DFT results

strontium orthostannate (Sr2SnO4) [No. 11] | r²SCAN | frequency of the lowest Γ-point optical mode (negative values denote imaginary frequencies): -60.79 cm⁻¹ | average ε_∞: 3.201 | directionally averaged long-wavelength refractive index: 1.789
PdZn2 [No. 164] | r²SCAN | frequency of the lowest Γ-point optical mode (negative values denote imaginary frequencies): 93.83 cm⁻¹
VNO2F6 [Cmmm], at 2 GPa | PET-OMat-S+D3(BJ) (machine-learned potential) (remark: without LO-TO splitting) | highest-frequency Γ mode without LO–TO splitting: 2457 cm⁻¹
Sc2ZrPdPt2 [No. 15], under biaxial strain of +2% in the (001) plane | DFT-LDA | near-Fermi-level density of states (DOS, window half-width ≈ 0.4 eV): 0.548 states/eV per atom
ScInGaN3 [No. 156] | WC | electron band mass: 0.36 m₀
BaAgGa3 [No. 107] | GGA-PBEsol (remark: without LO-TO splitting) | highest-frequency Γ mode without LO–TO splitting: 173 cm⁻¹
TiBr2Cl [No. 1] | HLE17 | magnetic moment per atom: 0.25 Bohr magnetons per atom
YCuSnSe2S [No. 9], under biaxial strain of +2.4% in the (100) plane | r²SCAN (remark: without LO-TO splitting) | highest-frequency Γ mode without LO–TO splitting: 269 cm⁻¹
CaCdZnTe2Se [C2] | r²SCAN | frequency of the lowest Γ-point optical mode (negative values denote imaginary frequencies): 27.51 cm⁻¹ | average ε_∞: 5.976 | directionally averaged long-wavelength refractive index: 2.445
IrNiCu [No. 107], at 5 gigapascals | PBEsol+DMFT | largest persistent d-electron local moment in the paramagnet: 0.166 μB | max. instantaneous d moment: 1.042 μB | quasiparticle mass enhancement factor m*/m_b: 1.272
CdSc3C [Pm-3m] | HSE | near-Fermi-level density of states (DOS, window half-width ≈ 0.2 eV): 0.910 states/eV per atom
Ba3Au2Zn2As4 [No. 164], under uniaxial strain of +1.5% in the [1-100] direction | r²SCAN | energy relative to the unstrained structure: 1.456 meV atom⁻¹ | uniaxial tensile stress (negative in compression): 1.270 GPa
Ta3Fe [No. 123] | DFT-LDA | near-Fermi-level density of states (DOS, window half-width ≈ 0.2 eV): 0.712 states/eV per atom | average v_F: 4.398 10⁵ m/s | spin polarization around the Fermi energy: 10.27 % | largest on-site spin moment: 0.567 μB
KNa2Au3P2 [No. 166], [1-100]–[0001] shear strain: +1.5% | GGA-PBEsol | frequency of the lowest Γ-point optical mode (negative values denote imaginary frequencies): 34.99 cm⁻¹
Li2ScTlS2Se2 [No. 1] | PET-OMat-S (machine-learned potential) | E_f: -1.07 eV atom⁻¹
TiAgZnGa [P4mm] | GGA-PBEsol | volume: 15.3 Å³ per atom